DFT results

Calculations on intermetallic NiCuAl$_{2}$ (space group Cmme) with DFT (r2SCAN) yield a formation energy of -0.39 eV per atom. With r2SCAN+rVV10, we obtain for CrSbBi (space group C2/m) a formation energy of 0.27 eV per atom. With RPA@r2SCAN, we obtain for intermetallic AlMo (space group C2/m) a formation energy of -0.14 eV per atom. Calculations on rubidium lithium hafnium telluride (Rb$_{2}$Li$_{2}$HfTe$_{4}$) (space group C2/m) with hybrid DFT (HSE06) (remark: doubtful: it includes the strain energy of another functional's geometry) yield a formation energy of -1.15 eV per atom. With DFT (r2SCAN), we obtain for Ba$_{4}$ZrSn$_{2}$RuO$_{12}$ (space group R$\bar{3}$m) a formation energy of -2.65 eV per atom. Calculations on intermetallic AuGa (space group P2$_{1}$/m) with hybrid DFT (HSE06) yield a formation energy of -0.20 eV per atom. With PBEsol+D3, we obtain for aluminum tin oxide (Al$_{2}$Sn$_{2}$O$_{7}$) (space group C2/c) (remark: doubtful: it includes the strain energy of another functional's geometry) a formation energy of -2.14 eV per atom. With SevenNet-l3i5 (machine-learned potential), we obtain for gold indium antimonide (Au$_{4}$In$_{3}$Sb$_{3}$) (space group P3m1) a formation energy of -0.15 eV per atom.